Computed values

Compound & Symmetry & System & Theory & Effective mass of electrons [m_e] \\
\hline
hexagonal CdCaOS & P6$_{3}$mc & +0.5% uniaxial strain along [0001] & SCAN & 0.28 \\
vacancy-ordered double perovskite Rb$_{2}$SeBr$_{6}$ & Fm$\bar{3}$m & - & DFT (LDA) & 0.39 \\